Calculated properties

the gas-phase protolysis Ru(CH3)Cp(CO)2 + N2H4 → Ru(NH2NH)(CH3)(CO)2 + CpH by ωB97X-D3(BJ) -> new Ru–N bond length in the first product 1.99 Å, Mayer bond index for the Ru-N bond formed in the first product 1.11, partial atomic charge (Hirshfeld) on Ru in product 1 0.35 e, interatomic distance R(H-C) of the newly created bond in the second product 1.11 Å, Mayer bond order of the second product's new hydrogen–carbon bond 0.92
transition state of the gas-phase ligand exchange Ru(Me-amd)2(CO)2 + SiH(CH3)3 → RuH(Me-amd)(CO)2 + Si(CH3)3(N(C(CH3)(NCH3))(CH3)), singlet path; Me-amd: N,N'-dimethylacetamidinate by ωB97X-D3(BJ) -> length of the breaking Ru–N bond 2.10 Å, Mayer bond order of the scissile ruthenium–nitrogen bond 0.85, length of the breaking Si–H bond 1.80 Å, Mayer bond order of the scissile silicon–hydrogen bond 0.33, forming Ru–H bond length 1.62 Å, Mayer bond order (MBO) of the Ru–H bond being formed 0.56
the gas-phase protolysis RuCl4 + (CH3)3CNH2 → Ru((CH3)3CNH)Cl3 + HCl by ωB97X-D3(BJ) -> new Ru–N bond length in the first product 1.77 Å, Mayer bond index for the Ru-N bond formed in the first product 1.36, partial atomic charge (Hirshfeld) on Ru in product 1 0.50 e, interatomic distance R(H-Cl) of the newly created bond in the second product 1.28 Å, Mayer bond order of the second product's new hydrogen–chlorine bond 0.99
the transition state of the gas-phase protolysis Ru(Me-amd)2(CO)2 + HCOOH → Ru(Me-amd)(HCOO)(CO)2 + HMe-amd, singlet path; HMe-amd: N,N'-dimethylacetamidine, Me-amd: N,N'-dimethylacetamidinate by ωB97X-D3(BJ) -> length of the breaking Ru–N bond 2.10 Å, Mayer bond order of the scissile ruthenium–nitrogen bond 0.63, length of the breaking H–O bond 1.52 Å, Mayer bond order of the scissile hydrogen–oxygen bond 0.34, forming Ru–O bond length 2.98 Å, Mayer bond order (MBO) of the Ru–O bond being formed 0.11